Calculated properties

When MoO2Cl2 adsorbed on a full inhibitor layer of pyridine (bound by pyridine → pyridine*; 2.1 per nm²), less one molecule per cell, on amorphous SiO<sub>2</sub> with 4.1 OH/nm² (supercell area of 1.45 nm²) is calculated with r2SCAN+rVV10 (remark: one patch of a glass that a learned potential made; the slab has a lower form), the d<sub>min</sub>(O_molecule–H_surface) is 1.76 Å, the minimum interatomic distance between Mo of the adsorbed molecule and N of the inhibitor layer is 2.27 Å, the Δz of the precursor's Mo from the undisturbed layer's top heavy atom, positive above it is -1.1 Å and the Q<sub>Bader</sub>(adsorbate) is -0.16 e. We ran r2SCAN+rVV10 on Mo(CO)6 adsorbed on a full inhibitor layer of acetylacetone (enol) (bound by Hacac + NH2* → C5H7O2* + NH3; 3.4 per nm²), less one molecule per cell, on amorphous Si<sub>3</sub>N<sub>4</sub> with 4.3×10¹⁴ cm⁻² NH<sub>2</sub> and 4.3×10¹⁴ cm⁻² NH (supercell area of 1.16 nm²) (remark: one patch of a glass that a learned potential made; the slab has a lower form) and found that its d<sub>min</sub>(O_molecule–H_surface) is 2.28 Å, its Δz of the precursor's Mo from the undisturbed layer's top heavy atom, positive above it is 0.7 Å and its Q<sub>Bader</sub>(adsorbate) is -0.04 e.